First-principles data

formula  symmetry  system  theory  remark  result
tetragonal In2Al2PSb3  P-4m2, #115  neutral Sb-on-P antisite, simulation box of 32 atoms  TPSS  -  theoretical max. energy gap near EF 0.630 eV; theoretical energy gap between occupied and unoccupied states 0.630 eV
hexagonal CePdP  P63/mmc, #194  -  PET-OMat-S (machine-learned potential)  -  average volume per atom 20.1 Å³/atom
ScPt2In  -  film, in (110) orientation,, thickness ≈ 9 Å  DFT-LDA  doubtful  vacuum work function 4.39 eV
(001)-oriented orthorhombic PbTe2 surface  Pnnm, #58  4.7 Å thick layer  HISS+SOC  doubtful: it includes the strain energy of another functional's geometry  surface energy σ 0.10 J/m^2
tetragonal Rh2AgSe4  I41/amd, #141  neutral Rh-on-Ag antisite, pure-element reservoirs, 28-atom supercell  HSE06 hybrid DFT  doubtful: it includes the strain energy of another functional's geometry  energy of formation -0.07 eV
tetragonal Fe2Pt2PdNi3  P4mm, #99  Li replacing Ni (next to 4 Fe, 6 Ni and 2 Pd), 1 out of 12  r2SCAN meta-GGA  -  ΔE_sub 0.21 eV
(100)-oriented tetragonal Zr2WGe2 surface  P4/mbm, #127  13.6 Å thick layer  r2SCAN+SOC  -  density of states N(E) averaged over approximately EF ± 0.2 eV 0.586 states/eV per atom
tetragonal CdBe2HgTe4  I-42m, #121  -  r2SCAN meta-GGA  -  hole effective mass (harmonic mean over directions) 0.235 m_0; polycrystalline shear modulus in the Voigt-Reuss-Hill approximation 22.85 GPa; VRH Young's modulus 59.33 GPa; c11 67.65 GPa; c12 37.44 GPa; c13 39.11 GPa
monoclinic HfW3C4  C2/m, #12  -  GGA-PBEsol  -  K0 341 GPa
cubic CdSe  Fm-3m, #225  Er replacing Cd, 1 out of 16  PBEsol+U  doubtful  density of states N(E) averaged over approximately EF ± 0.4 eV 0.230 states/eV per atom; electron spin polarization in an energy window around EF -55.97 %
tetragonal Pt2Ge  I4/mmm, #139  Bi replacing Ge, 1 out of 8  HSE03  -  density of states N(E) averaged over approximately EF ± 0.4 eV 0.235 states/eV per atom
cubic CaZnSn  F-43m, #216  neutral Ca-on-Sn antisite, simulation box of 24 atoms  r2SCAN+SOC  -  density of states N(E) averaged over approximately EF ± 0.4 eV 0.277 states/eV per atom
monoclinic NbCl3I  C2/m, #12  Te replacing Cl (2-fold site), 1 out of 18  LC-ωPBE  doubtful  theoretical max. energy gap near EF 5.546 eV
HfS2Br2  -  Te replacing S (site 2 of 2) in a sheet, 1 out of 12  LAK  -  VBM depth below vacuum 6.15 eV
orthorhombic Pt3CdO6  Cmmm, #65  Zn replacing Cd, 1 out of 4  r2SCAN+D3(BJ)-ATM  -  theoretical max. energy gap near EF 0.475 eV; theoretical energy gap between occupied and unoccupied states 0.475 eV
rhombohedral Zr3Pd4  R-3, #148  Pt replacing Pd (site 2 of 3), 1 out of 16  GGA-PBEsol  -  ΔE_sub -0.56 eV